* rutile TiO2 (P4_2/mnm), point defect Ir_Ti, charge +1, spin 1, about D2h symmetry, nucleus: O with 3 Ti at 1.94 to 1.98 Å, 4.57 Å from the atom with the most spin, mean of 8 alike: DD-PBE0 on HSE06 geometries (remark: the sign means little, as η is near 1) quadrupole coupling eQVzz/h of ¹⁷O 1.32 MHz